DFT results

formula & case & theory & remark & barrier height for polarization switching [meV per formula unit] \\
\hline
polar orthorhombic Hf$_{0.5}$Zr$_{0.5}$O$_{2}$ (space group 29) with a cation-site Ti fraction of 6.25% & (111) thin film, in-plane biaxial strain -1%, one Hf$_{15}$Zr$_{15}$Ti$_{2}$O$_{64}$ quasirandom supercell, homogeneous ferroelectric switching along the polar/spacer layer-exchange path & r²SCAN+rVV10 & not checked against measurements; another path to the same state is lower & 70.2 \\
wurtzite GaN with Y on 8.33% of the cation sites & (0001) film at +3% biaxial strain, one quasi-random Ga44Y4N48 cell, lowest unconstrained path found for polarization reversal in 48 formula units & r²SCAN+rVV10 & not checked against measurements & 87.0 \\